Calculated properties

Cl diffusion in bulk bcc Mo by r2SCAN meta-GGA (remark: this method missed its lab check) -> energy of the substitutional Cl above the most stable state of Cl there 0.00 eV, energy of the Cl interstitial or interstitialcy above the most stable state of Cl there 2.98 eV
Cl impurity diffusion in bulk bcc-W by r2SCAN meta-GGA (remark: this method missed its lab check) -> energy of the substitutional Cl above the most stable state of Cl there 0.00 eV, energy of the pair of substitutional Cl and a vacancy on W sites above the most stable state of Cl there 1.75 eV, energy of the Cl interstitial or interstitialcy above the most stable state of Cl there 3.86 eV
intragranular diffusion of Cl in bulk Cu by DFT (PBEsol) (remark: the same calculation in r2SCAN missed its lab check) -> energy of the substitutional Cl above the most stable state of Cl there 0.00 eV, energy of the pair of substitutional Cl and a vacancy on Cu sites above the most stable state of Cl there 0.48 eV